According to DFT (PBEsol), cubic SnHf3 (Pm-3m) (remark: doubtful) has a density of electronic states g(E) within roughly 0.2 eV on either side of the Fermi level of 0.942 states/eV per atom.
At the rVV10 level, Mo2Ni (I4/mcm) (on the lattice of Ta2Ni) shows a density of electronic states g(E) within roughly 0.2 eV on either side of the Fermi level of 1.242 states/eV per atom.
According to DFT (r2SCAN), tetragonal Al3N2As (I-4m2) (on the lattice of Al3N2P) has a density of electronic states g(E) within roughly 0.2 eV on either side of the Fermi level of 0.057 states/eV per atom.
According to hybrid DFT (HSE06), hexagonal AlYGe (P-62m) has a density of electronic states g(E) within roughly 0.2 eV on either side of the Fermi level of 0.273 states/eV per atom.
According to hybrid DFT (HSE06), hexagonal AlYIn (P63/mmc) has a density of electronic states g(E) within roughly 0.2 eV on either side of the Fermi level of 0.356 states/eV per atom.
At the hybrid DFT (HSE06) level, CuZnSb (Cmcm) (remark: doubtful) shows a density of electronic states g(E) within roughly 0.2 eV on either side of the Fermi level of 0.277 states/eV per atom.
At the DFT (r2SCAN) level, tetragonal Al3CuRu2 (P4/mmm) shows a density of electronic states g(E) within roughly 0.2 eV on either side of the Fermi level of 0.300 states/eV per atom.
At the rSCAN level, orthorhombic SnAuNi2 (Cmcm) shows a density of electronic states g(E) within roughly 0.2 eV on either side of the Fermi level of 0.520 states/eV per atom.
According to HISS, monoclinic WVGe2Si2 (C2/m) (on the lattice of TaWGe2Si2) has a density of electronic states g(E) within roughly 0.2 eV on either side of the Fermi level of 0.277 states/eV per atom.
According to DFT (PBEsol), YbRu2P2 (I4/mmm) has a density of electronic states g(E) within roughly 0.2 eV on either side of the Fermi level of 0.822 states/eV per atom.
According to SCAN, Sr2Ir2AlSi (P4mm) has a density of electronic states g(E) within roughly 0.2 eV on either side of the Fermi level of 0.473 states/eV per atom.
At the r2SCAN+D3(BJ) level, tetragonal AlTiSc2O (P4/mmm) shows a density of electronic states g(E) within roughly 0.2 eV on either side of the Fermi level of 0.685 states/eV per atom.
According to optB88-vdW, rhombohedral Ru3WSi4 (R3) (on the lattice of WRu3Ge4) has a density of electronic states g(E) within roughly 0.2 eV on either side of the Fermi level of 0.696 states/eV per atom.
At the HSEsol level, tetragonal AlTi2HfB (P4/mmm) shows a density of electronic states g(E) within roughly 0.2 eV on either side of the Fermi level of 0.414 states/eV per atom.
At the HSE12 level, tetragonal CuHg4 (I4/mmm) shows a density of electronic states g(E) within roughly 0.2 eV on either side of the Fermi level of 0.309 states/eV per atom.
According to hybrid DFT (HSE06), hexagonal AlWTi (P63/mmc) has a density of electronic states g(E) within roughly 0.2 eV on either side of the Fermi level of 0.374 states/eV per atom.
According to LDA (VWN), trigonal Cd2SrBa2 (P-3m1) has a density of electronic states g(E) within roughly 0.2 eV on either side of the Fermi level of 1.229 states/eV per atom.
At the DFT (r2SCAN) level, hexagonal TiHfOS (P63mc) shows a density of electronic states g(E) within roughly 0.2 eV on either side of the Fermi level of 0.443 states/eV per atom.
At the DFT (PBEsol) level, tetragonal Cu2BaP4 (I4/mmm) shows a density of electronic states g(E) within roughly 0.2 eV on either side of the Fermi level of 0.346 states/eV per atom, a Hill shear modulus of 30.21 GPa, an aggregate Young's modulus Y (VRH) of 81.44 GPa, a ν_VRH of 0.348, an isotropic aggregate VP of 5.094 km/s and a S-wave velocity of the polycrystalline material of 2.462 km/s.
According to LDA+SOC, Mg6LaTi (P4/mmm) (remark: not the ground state) has a density of electronic states g(E) within roughly 0.2 eV on either side of the Fermi level of 0.744 states/eV per atom and a largest atomic spin magnetic moment of 0.002 Bohr magnetons.
At the r2SCAN+SOC level, rhombohedral Nb3Zr3N4 (R32) (on the lattice of Zr3Mo3N4) shows a density of electronic states g(E) within roughly 0.2 eV on either side of the Fermi level of 0.497 states/eV per atom.
According to SOGGA, cubic WV3 (Fm-3m) has a density of electronic states g(E) within roughly 0.2 eV on either side of the Fermi level of 1.337 states/eV per atom and an average band velocity magnitude at EF of 4.476 10⁵ m/s.
According to vdW-DF-cx, tetragonal SnZr2AsTe2 (P-4m2) has a density of electronic states g(E) within roughly 0.2 eV on either side of the Fermi level of 0.377 states/eV per atom.
According to DFT (PBEsol), NbAuIn2 (P4/mmm) has a density of electronic states g(E) within roughly 0.2 eV on either side of the Fermi level of 0.414 states/eV per atom, an average band velocity magnitude at EF of 4.283 10⁵ m/s, a Hill shear modulus of 52.91 GPa, an aggregate Young's modulus Y (VRH) of 140.1 GPa, a single-crystal elastic constant C11 of 184.2 GPa and a single-crystal elastic constant C12 of 108.9 GPa.